{"formula": "second transition state in the aqueous cleavage of the Ge-Ge bond of GeH(SiH3)2-GeH3 (a cluster model of SiGe) by F⁻", "case": "3 further explicit waters, etchant at 1 mol/L, direct path with no adduct; at this point: H transfer", "xc": "ωB97M-V/SMD//B3LYP-D4", "intrinsic atomic orbital (IAO) charge on the Ge center [e]": 0.49, "net atomic charge of the leaving Ge from IAO population analysis [e]": -0.11}
{"formula": "second intermediate in the aqueous oxidation of the Ge-Si bond of Ge(GeH3)(SiH3)(OH)-SiH3 (a cluster model of SiGe) by HO2⁻", "case": "3 further explicit waters, etchant at 1 mol/L, multistep oxidation; at this point: with the bond broken and nothing in its place", "xc": "ωB97M-V/SMD//B3LYP-D4", "intrinsic atomic orbital (IAO) charge on the Ge center [e]": -0.04, "net atomic charge of the leaving Si from IAO population analysis [e]": 1.01}
{"formula": "second intermediate in the aqueous cleavage of the Ge-H bond of Ge(GeH3)(OH)2-H (a cluster model of germanium) by OH⁻", "case": "3 further explicit waters, etchant at 1 mol/L, associative path; at this point: with the bond broken and a new group on the center", "xc": "ωB97M-V/SMD//B3LYP-D4", "intrinsic atomic orbital (IAO) charge on the Ge center [e]": 1.31, "net atomic charge of the leaving H from IAO population analysis [e]": -0.55}
{"formula": "the second intermediate in the aqueous cleavage of the Ge-H bond of Ge(GeH3)(OH)2-H (a cluster model of germanium) by F⁻", "case": "3 further explicit waters, etchant at 1 mol/L, associative path; at this point: with the bond broken and a new group on the center", "xc": "ωB97M-V/SMD//B3LYP-D4", "intrinsic atomic orbital (IAO) charge on the Ge center [e]": 1.39, "net atomic charge of the leaving H from IAO population analysis [e]": -0.54, "Ge-F Wiberg bond order (new bond)": 0.58}
{"formula": "the second transition state in the aqueous cleavage of the Ge-Sn bond of GeH2(OH)-SnH3 (a cluster model of GeSn) by HF2⁻", "case": "3 further explicit waters, etchant at 1 mol/L, direct path with no adduct; at this point: Ge-F forms and H transfer", "xc": "ωB97M-V/SMD//B3LYP-D4", "intrinsic atomic orbital (IAO) charge on the Ge center [e]": 1.22, "net atomic charge of the leaving Sn from IAO population analysis [e]": -0.14, "forming-bond Ge–F Wiberg index": 0.18}
{"formula": "second intermediate in the cleavage of the Ge–Si bond of the SiGe cluster model GeH(SiH3)F-SiH3 by OH⁻ in aqueous solution", "case": "3 further explicit waters, etchant at 1 mol/L, associative path; at this point: with the bond broken and a new group on the center", "xc": "ωB97M-V/SMD//B3LYP-D4", "intrinsic atomic orbital (IAO) charge on the Ge center [e]": 1.06, "net atomic charge of the leaving Si from IAO population analysis [e]": -0.28}
{"formula": "second intermediate in the aqueous cleavage of the Ge-H bond of GeH(SiH3)(OH)-H (a cluster model of SiGe) by F⁻", "case": "3 further explicit waters, etchant at 1 mol/L, associative path; at this point: with the bond broken and a new group on the center", "xc": "ωB97M-V/SMD//B3LYP-D4", "intrinsic atomic orbital (IAO) charge on the Ge center [e]": 1.05, "net atomic charge of the leaving H from IAO population analysis [e]": -0.52, "Ge-F Wiberg bond order (new bond)": 0.54}
{"formula": "second intermediate in the aqueous oxidation of the Ge-Si bond of Ge(OH)2F-SiH3 (a cluster model of SiGe) by H2O2", "case": "3 further explicit waters, etchant at 1 mol/L, multistep oxidation; at this point: with the bond broken and nothing in its place", "xc": "ωB97M-V/SMD//B3LYP-D4", "intrinsic atomic orbital (IAO) charge on the Ge center [e]": 0.89, "net atomic charge of the leaving Si from IAO population analysis [e]": 1.03}
{"formula": "first transition state in the aqueous cleavage of the Ge-Si bond of GeH-Si at a corner of a ten-atom cage cut from silicon and capped with H, as on a (111) face, with Si elsewhere (a cluster model of SiGe) by F⁻", "case": "3 further explicit waters, etchant at 1 mol/L, direct path with no adduct; at this point: Ge-F forms, Ge-O forms and Ge-Si breaks", "xc": "ωB97M-V/SMD//B3LYP-D4", "intrinsic atomic orbital (IAO) charge on the Ge center [e]": 0.53, "net atomic charge of the leaving Si from IAO population analysis [e]": -0.34}
{"formula": "the intermediate in the aqueous cleavage of the Ge-Ge bond of Ge(GeH3)(OH)2-GeH3 (a cluster model of germanium) by water (helped by HF)", "case": "3 further explicit waters, etchant at 1 mol/L, direct path with no adduct; at this point: with the bond broken and a new group on the center", "xc": "ωB97M-V/SMD//B3LYP-D4", "intrinsic atomic orbital (IAO) charge on the Ge center [e]": 1.34, "net atomic charge of the leaving Ge from IAO population analysis [e]": -0.36}
{"formula": "second transition state in the aqueous cleavage of the Ge-H bond of Ge(SiH3)3-H (a cluster model of SiGe) by F⁻", "case": "3 further explicit waters, etchant at 1 mol/L, direct path with no adduct; at this point: H transfer", "xc": "ωB97M-V/SMD//B3LYP-D4", "intrinsic atomic orbital (IAO) charge on the Ge center [e]": 0.37, "net atomic charge of the leaving H from IAO population analysis [e]": -0.49}
{"formula": "intermediate in the aqueous cleavage of the Ge-Ge bond of GeH2(GeH3)-GeH3 (a cluster model of germanium) by OH⁻ with N(CH3)4⁺", "case": "3 further explicit waters, etchant at 1 mol/L, its parts already together, direct path with no adduct; at this point: with the bond broken and a new group on the center", "xc": "ωB97M-V/SMD//B3LYP-D4", "intrinsic atomic orbital (IAO) charge on the Ge center [e]": 0.67, "net atomic charge of the leaving Ge from IAO population analysis [e]": -0.40, "Ge-O Wiberg bond order (new bond)": 0.72}
{"formula": "intermediate in the aqueous cleavage of the Ge-Si bond of GeH2(SiH3)-SiH3 (a cluster model of SiGe) by F⁻ with NH4⁺", "case": "3 further explicit waters, etchant at 1 mol/L, its parts already together, direct path with no adduct; at this point: with the bond broken and a new group on the center", "xc": "ωB97M-V/SMD//B3LYP-D4", "intrinsic atomic orbital (IAO) charge on the Ge center [e]": 0.66, "net atomic charge of the leaving Si from IAO population analysis [e]": -0.27}
{"formula": "fourth transition state in the aqueous cleavage of the Ge-Ge bond of Ge(OH)2-Ge on an edge of a ten-atom cage cut from germanium and capped with H, as on a (100) face (a cluster model of germanium) by HF", "case": "3 further explicit waters, etchant at 1 mol/L, associative path; at this point: H transfer", "xc": "ωB97M-V/SMD//B3LYP-D4", "intrinsic atomic orbital (IAO) charge on the Ge center [e]": 1.39, "net atomic charge of the leaving Ge from IAO population analysis [e]": -0.25}
{"formula": "second intermediate in the aqueous cleavage of the Ge-Ge bond of Ge(OH)3-GeH3 (a cluster model of germanium) by water", "case": "3 further explicit waters, in pure water, associative path; at this point: with the bond broken and a new group on the center", "xc": "ωB97M-V/SMD//B3LYP-D4", "intrinsic atomic orbital (IAO) charge on the Ge center [e]": 1.78, "net atomic charge of the leaving Ge from IAO population analysis [e]": -0.35}
{"formula": "second transition state in the aqueous cleavage of the Ge-Ge bond of GeH(SiH3)2-GeH3 (a cluster model of SiGe) by OH⁻", "case": "3 further explicit waters, etchant at 1 mol/L, direct path with no adduct; at this point: H transfer", "xc": "ωB97M-V/SMD//B3LYP-D4", "intrinsic atomic orbital (IAO) charge on the Ge center [e]": 0.48, "net atomic charge of the leaving Ge from IAO population analysis [e]": -0.04}
{"formula": "third transition state in the aqueous cleavage of the Ge-Si bond of Ge(SiH3)2(OH)-SiH3 (a cluster model of SiGe) by F⁻", "case": "3 further explicit waters, etchant at 1 mol/L, associative path; at this point: H transfer", "xc": "ωB97M-V/SMD//B3LYP-D4", "intrinsic atomic orbital (IAO) charge on the Ge center [e]": 0.87, "net atomic charge of the leaving Si from IAO population analysis [e]": -0.01}
{"formula": "intermediate in the aqueous cleavage of the Ge-Ge bond of GeH2(GeH3)-GeH3 (a cluster model of germanium) by water (helped by NH3)", "case": "3 further explicit waters, etchant at 1 mol/L, direct path with no adduct; at this point: with the bond broken and a new group on the center", "xc": "ωB97M-V/SMD//B3LYP-D4", "intrinsic atomic orbital (IAO) charge on the Ge center [e]": 0.68, "net atomic charge of the leaving Ge from IAO population analysis [e]": -0.39, "Ge-O Wiberg bond order (new bond)": 0.70}
{"formula": "the intermediate in the aqueous oxidation of the Ge-Si bond of GeF3-SiH3 (a cluster model of SiGe) by H2O2", "case": "3 further explicit waters, etchant at 1 mol/L, multistep oxidation; at this point: with the bond broken and nothing in its place", "xc": "ωB97M-V/SMD//B3LYP-D4", "intrinsic atomic orbital (IAO) charge on the Ge center [e]": 1.02, "net atomic charge of the leaving Si from IAO population analysis [e]": 1.03}
{"formula": "the second intermediate in the aqueous cleavage of the Ge-Ge bond of GeH2F-GeH3 (a cluster model of germanium) by water", "case": "3 further explicit waters, in pure water, associative path; at this point: with the bond broken and a new group on the center", "xc": "ωB97M-V/SMD//B3LYP-D4", "intrinsic atomic orbital (IAO) charge on the Ge center [e]": 1.26, "net atomic charge of the leaving Ge from IAO population analysis [e]": -0.31, "Ge-O Wiberg bond order (new bond)": 0.79}
{"formula": "TS2 for Ge–Si cleavage in GeH(SiH3)(OH)-SiH3 (SiGe cluster model) by F⁻ in water", "case": "3 further explicit waters, etchant at 1 mol/L, direct path with no adduct; at this point: H transfer", "xc": "ωB97M-V/SMD//B3LYP-D4", "intrinsic atomic orbital (IAO) charge on the Ge center [e]": 1.04, "net atomic charge of the leaving Si from IAO population analysis [e]": -0.04}
{"formula": "second intermediate in the aqueous cleavage of the Ge-Ge bond of Ge(OGeH3)3-GeH3 (a cluster model of germanium under its native oxide) by OH⁻", "case": "3 further explicit waters, etchant at 1 mol/L, associative path; at this point: with the bond broken and a new group on the center", "xc": "ωB97M-V/SMD//B3LYP-D4", "intrinsic atomic orbital (IAO) charge on the Ge center [e]": 1.73, "net atomic charge of the leaving Ge from IAO population analysis [e]": -0.38}
{"formula": "third transition state in the aqueous cleavage of the Ge-Ge bond of Ge(GeH3)(OH)2-GeH3 (a cluster model of germanium) by NH2O⁻", "case": "3 further explicit waters, etchant at 1 mol/L, associative path; at this point: H transfer", "xc": "ωB97M-V/SMD//B3LYP-D4", "intrinsic atomic orbital (IAO) charge on the Ge center [e]": 1.31, "net atomic charge of the leaving Ge from IAO population analysis [e]": -0.07}
{"formula": "third transition state in the aqueous cleavage of the Ge-Si bond of GeH(GeH3)2-SiH3 (a cluster model of SiGe) by F⁻", "case": "3 further explicit waters, etchant at 1 mol/L, direct path with no adduct; at this point: H transfer", "xc": "ωB97M-V/SMD//B3LYP-D4", "intrinsic atomic orbital (IAO) charge on the Ge center [e]": 0.58, "net atomic charge of the leaving Si from IAO population analysis [e]": -0.06}